Simulation summary

We ran LAK on r²SCAN geometries on tin-doped In2O3 (Ia-3) containing 4.8×10²⁰ cm⁻³ of substitutional Sn_In (1.56% of that sublattice) (periodically repeated neutral dopants, site with 6 O neighbors and point symmetry -3, r2SCAN lattice constants of the pristine host, no SOC) (remark: not checked against measurements; another form is close in energy, and other methods may prefer it) and found that its Fermi energy measured from the bottom of the conduction band is 0.812 eV.